hybrid DFT (HSE06) predicts that the (10$\bar{1}$0) surface of SrZn$_2$ (No. 194) (5.0 Å thick) has an E$_{vac}$ − E$_F$ of 2.45 eV.